Computed values

Crystal, Symmetry, Case, Theory, Remark, Result
NaGaS₂, "I4̄2d, no. 122", -, hybrid DFT (HSE06), -, theoretical bandgap energy 3.8 eV
BaFeNiP₂O₈, "R3, no. 146", -, PBEsol+DMFT, -, largest local d moment surviving at long times in the paramagnet 3.838 μ_B; largest instantaneous d-electron local moment 3.858 μ_B
Ti₄Mn, "I4/m, no. 87", -, PET-OMat-S (machine-learned potential), without LO-TO splitting, highest-frequency Γ mode without LO–TO splitting 289 cm⁻¹
TaHg₃, "P6̄m2, no. 187", -, DFT-PBEsol, -, K_0 112 GPa
MgSc₂GeN₄, "I4̄2m, no. 121", -1% uniaxial strain along [100], DFT-PBEsol, -, average volume per atom 13 A^3/atom
La4Rh2Cu3Au, Cm, +2% biaxial strain in the (001) plane, DFT (r2SCAN), -, density of electronic states g(E) within roughly 0.2 eV on either side of the Fermi level 0.580 states/eV per atom
W₃S₂Se₂Te₂, "P3m1, no. 156", -3% biaxial strain in the (0001) plane, DFT (r2SCAN), doubtful: the gap is so narrow that the bands may be crossed or inverted, theoretical lowest direct band-gap energy E_dir 0.538 eV
Au₃Sn, "Pmmn, no. 59", -, hybrid DFT (HSE06), -, density of electronic states g(E) within roughly 0.2 eV on either side of the Fermi level 0.251 states/eV per atom
RbTlAg₂Te₂, "Pnnm, no. 58", P2/m order with 75% unlike pairs, DFT-PBEsol, doubtful: a label or description may not fit the structure that was computed, "E − E(P3̄m1 order, 25% unlike pairs) 15.74 meV atom⁻¹"
ordered MnGaAl₀.₅In₀.₅, "Pmm2, no. 25", Pmm2 order with 100% unlike pairs, PBEsol+DMFT, -, largest local d moment surviving at long times in the paramagnet 1.538 μ_B; largest instantaneous d-electron local moment 2.412 μ_B; quasi-particle mass in units of the bare band mass 3.328
YHf₂Co₃, "P4/mmm, no. 123", -, EV93, -, theoretical bandgap energy 0.0 eV
NbS₂, "P6̄m2, no. 187", at 1 GPa, rev-vdW-DF2, -, average volume per atom 20 A^3/atom